Calculated properties

Task: estimate the r2SCAN+rVV10 result for the ligand transfer F* + Ga(CH3)3 → CH3* + GaF(CH3)2, which hands CH3 to a top Al atom (originally bonded to 5 F) on alpha-AlF3 (01-12), 5-fold coordinated site (in-plane supercell area: 1.92 nm2) (remark: the saddle covers only part of the step).
Answer: q_Bader(Al, reacting atom) at the TS 2.63 e, q_Bader(F, reacting atom) at the TS -0.86 e, q_Bader(Ga, reacting atom) at the TS 1.40 e and q_Bader(C, reacting atom) at the TS -0.63 e